We ran r2SCAN+rVV10 on CsCmTe2 (R-3m, #166) and found that its Cm–Te nearest-neighbor distance is 3.15 angstrom and its Cs–Te nearest-neighbor distance is 3.79 angstrom.
When TbLaCs2S4 (P2/m, #10) is calculated with r2SCAN+rVV10, the Tb–S nearest-neighbor distance is 2.78 angstrom, the La–S nearest-neighbor distance is 2.89 angstrom and the Cs–S nearest-neighbor distance is 3.45 angstrom.
When Ni12La2P5 (P2_1/m, #11) is calculated with DFT (r2SCAN), the Ni–P nearest-neighbor distance is 2.12 angstrom, the La–Ni nearest-neighbor distance is 2.98 angstrom and the La–P nearest-neighbor distance is 3.02 angstrom.
We ran DFT (r2SCAN) on Np2ScNaO8 (Cmmm, #65) and found that its Np–O nearest-neighbor distance is 1.93 angstrom, its Sc–O nearest-neighbor distance is 2.12 angstrom and its Na–O nearest-neighbor distance is 2.24 angstrom.
We ran r2SCAN+rVV10 on Ho21Cs6S34Cl (C2/m, #12) and found that its Ho–S nearest-neighbor distance is 2.60 angstrom and its Cs–Cl nearest-neighbor distance is 3.37 angstrom.
When CoFe (Amm2, #38) is calculated with DFT (r2SCAN), the Fe–Co nearest-neighbor distance is 2.42 angstrom.
We ran r2SCAN+U+rVV10 on Ga2MnI2Br6 (C2/m, #12) and found that its Ga–Br nearest-neighbor distance is 2.30 angstrom, its Ga–I nearest-neighbor distance is 2.54 angstrom and its Mn–Br nearest-neighbor distance is 2.69 angstrom.
When Ag2Au5Zn2In (P4/mbm) is calculated with DFT (r2SCAN), the Au–Zn nearest-neighbor distance is 2.61 angstrom, the Ag–Zn nearest-neighbor distance is 2.79 angstrom and the Au–In nearest-neighbor distance is 2.85 angstrom.
When Li4Pa3PuSe8 (R-3m) is calculated with DFT (r2SCAN), the Li–Se nearest-neighbor distance is 2.79 angstrom, the Pa–Se nearest-neighbor distance is 2.90 angstrom and the Pu–Se nearest-neighbor distance is 2.94 angstrom.
We ran DFT (r2SCAN) on CuCe3SiS7 (P6_3, #173) and found that its Si–S nearest-neighbor distance is 2.11 angstrom, its Cu–S nearest-neighbor distance is 2.24 angstrom and its Ce–S nearest-neighbor distance is 2.85 angstrom.
When C18H12N2NiS2 (P21/c) is calculated with r2SCAN+rVV10, the H–C nearest-neighbor distance is 1.08 angstrom, the N–C nearest-neighbor distance is 1.32 angstrom, the C–C nearest-neighbor distance is 1.37 angstrom, the C–S nearest-neighbor distance is 1.74 angstrom and the N–Ni nearest-neighbor distance is 2.04 angstrom.
When Zn2Mg2Sr3 (Pbcm, #57) is calculated with DFT (r2SCAN), the Mg–Zn nearest-neighbor distance is 2.82 angstrom and the Sr–Zn nearest-neighbor distance is 3.17 angstrom.
We ran r2SCAN+rVV10 on C12H14N2O4S (Pc, #7) and found that its C–S nearest-neighbor distance is 1.69 angstrom.
When PtBiBa2O6 (Fm-3m, #225) is calculated with DFT (r2SCAN), the Pt–O nearest-neighbor distance is 2.02 angstrom, the Bi–O nearest-neighbor distance is 2.20 angstrom and the Ba–O nearest-neighbor distance is 2.98 angstrom.
When BiAgGe2S6 (C2/c, #15) is calculated with DFT (r2SCAN), the Ge–S nearest-neighbor distance is 2.21 angstrom, the Ag–S nearest-neighbor distance is 2.50 angstrom and the Bi–S nearest-neighbor distance is 2.77 angstrom.
We ran DFT (r2SCAN) on Sn8GaLa2 (P4/mmm, #123) and found that its Ga–Sn nearest-neighbor distance is 3.08 angstrom, its Sn–Sn nearest-neighbor distance is 3.28 angstrom and its La–Sn nearest-neighbor distance is 3.30 angstrom.